DFT results

Nb2Ni in P63/mmc; HSE06; DOS within ~0.2 eV of E_F: 0.938 states/eV per atom
hexagonal Pd2Ge, +2% biaxial strain in the (0001) plane; PBEsol; DOS within ~0.2 eV of E_F: 0.242 states/eV per atom; E_strained − E_unstrained: 2.778 meV per atom; mean biaxial stress (tension positive): 0.813 GPa
Ba2Sb in I4/mmm, -1.5% uniaxial strain along [110]; HSE06 (remark: doubtful); DOS within ~0.2 eV of E_F: 0.381 states/eV per atom
InSbO2 in P6_3/mmc; PBEsol; DOS within ~0.2 eV of E_F: 0.159 states/eV per atom